Simulation summary

Cd2AsCl [P3m1], at 1.5 GPa; GGA-PBE; volume 29.4 Å³/atom
SrBaPb2S6 [I-42m]; GGA-PBEsol; volume 27.9 Å³/atom